Computed values

Formula & Space group & System & Theory & Result & measured \\
\hline
Nb₂W₅ & C2/m & +1% uniaxial strain along [100] & DFT (PBEsol) & average DOS within approximately ±0.2 eV of the Fermi level 0.426 states/eV per atom; E_strained − E_unstrained 1.499 meV per atom; axial stress under uniaxial loading (tensile positive) 3.026 GPa & - \\
tantalum nitride (TaN) & P6̄m2 & on the lattice of WN & DFT (PBE) & average DOS within approximately ±0.2 eV of the Fermi level 0.031 states/eV per atom; shear modulus (VRH average) 281.6 GPa; isotropic Young's modulus in the Voigt–Reuss–Hill (VRH) scheme 690.3 GPa; elastic tensor component C11 789.9 GPa; elastic tensor component C12 271.1 GPa; elastic tensor component C13 188.0 GPa & unstrained TaN (hcp): Young's modulus 575.6 GPa \\
indium (In) & P6₃/mmc & - & optB88-vdW & average DOS within approximately ±0.2 eV of the Fermi level 0.409 states/eV per atom & - \\
Au5Sn & R32 & +2% uniaxial strain along [11-20], other dimensions held & DFT (PBE) & average DOS within approximately ±0.2 eV of the Fermi level 0.296 states/eV per atom; E_strained − E_unstrained 2.989 meV per atom; axial stress under uniaxial loading (tensile positive) 2.523 GPa & - \\
Co6GeSi & P4/mmm & - & DFT-LDA & average DOS within approximately ±0.2 eV of the Fermi level 1.626 states/eV per atom; spin polarization near the Fermi level -37.84 %; largest on-site spin moment 0.541 μ_B & - \\
ZrWTe₈ & P422 & +2.4% uniaxial strain along [110], other dimensions held & DFT (PBEsol) & average DOS within approximately ±0.2 eV of the Fermi level 0.298 states/eV per atom; E_strained − E_unstrained 3.898 meV per atom; axial stress under uniaxial loading (tensile positive) 1.740 GPa & - \\
CsCl-type ZrRu & - & - & DFT (PBE) & average DOS within approximately ±0.2 eV of the Fermi level 0.307 states/eV per atom; Fermi-surface average of v_F 6.960 10⁵ m/s & - \\
Mn₂NiAgAl₄ & Pmmm & - & DFT-LDA & average DOS within approximately ±0.2 eV of the Fermi level 0.482 states/eV per atom; spin polarization near the Fermi level -7.98 %; largest on-site spin moment 2.540 μ_B & - \\
TaWCo₆ & P6̄m2 & - & rSCAN & average DOS within approximately ±0.2 eV of the Fermi level 0.870 states/eV per atom & - \\
Ir₂Au₂Ga₃Sn₃ & Pm & - & DFT-LDA & average DOS within approximately ±0.2 eV of the Fermi level 0.281 states/eV per atom & - \\
ZnCrF₆ & R3̄ & on the lattice of ZnPtF6 & DFT (PBEsol) & average DOS within approximately ±0.2 eV of the Fermi level 0.844 states/eV per atom; spin polarization near the Fermi level 100 %; largest on-site spin moment 1.879 μ_B & - \\
C15 ZrZn₂ & Fd3̄m & -3% uniaxial strain along [001], other dimensions held & DFT (PBE) & average DOS within approximately ±0.2 eV of the Fermi level 1.190 states/eV per atom & - \\
Ag₃Cd & Pnnm & +1% biaxial strain in the (100) plane & PW91 & average DOS within approximately ±0.2 eV of the Fermi level 0.274 states/eV per atom & - \\
ordered PtGe₀.₂₅Si₀.₇₅ & Pm & -3.6% biaxial strain in the (100) plane, other dimensions held & DFT (PBEsol) & average DOS within approximately ±0.2 eV of the Fermi level 0.234 states/eV per atom; E_strained − E_unstrained 59.47 meV per atom; average in-plane stress (tensile positive) -18.80 GPa & - \\
LuInSn & Imma & on the lattice of LuAlSn & revPBE & average DOS within approximately ±0.2 eV of the Fermi level 0.431 states/eV per atom & - \\
Sc₂Sb₂Te₃ & R3̄m & on the lattice of Sc2Bi2Te3 & PBE+D3(BJ) & average DOS within approximately ±0.2 eV of the Fermi level 1.004 states/eV per atom & - \\